crystal & space group & system & method & result \\
\hline
PdTiMoS6 & Cm & Se substituting for S (site 4 of 6), 1 in 18 & r2SCAN+D3(BJ)+SOC & density of states within about 0.4 eV of the Fermi level 0.209 states/eV per atom \\
VMnAlC & #187 & - & GGA-PBE & formation energy -0.37 eV/atom \\
GeSi5N8 & #82 & neutral antisite Ge on the Si sublattice (Ge_Si) (site 2 of 2), 28-atom cell, from the pure elements & GGA-PBE & formation energy 2.26 eV \\
SiSn & P3m1 & As substituting for Sn (next to 3 Si and 1 Sn), 1 in 12 & optB88-vdW & density of states within about 0.4 eV of the Fermi level 0.232 states/eV per atom \\
Na4SSe & #123 & (101) face, 7.7 Å film & GGA-PBEsol & ionization energy 4.03 eV \\
TiMoAl4 & #38 & neutral Ti vacancy (V_Ti), under -1% of biaxial strain in the (010) plane (on the ordered crystal's own axes), 36-atom cell & DFT-LDA & density of states within about 0.4 eV of the Fermi level 0.600 states/eV per atom \\
PtNiGeSi & P21/m & (010) surface, 7.1 Å film & PET-OMat-S (machine-learned potential) & surface energy 1.29 J/m2 \\
ZnCr2O2Se2 & Cm & - & r2SCAN meta-GGA & largest spin moment on one atom 2.583 μB \\